hexagonal close-packed lutecium, -2% axial strain in the [0001] direction by DFT (r2SCAN) → electrical resistivity at 300 K 44.9 μΩ·cm [experimental value: unstrained Lu (hcp, P63/mmc): resistivity 55.6 μΩ cm (298 K)]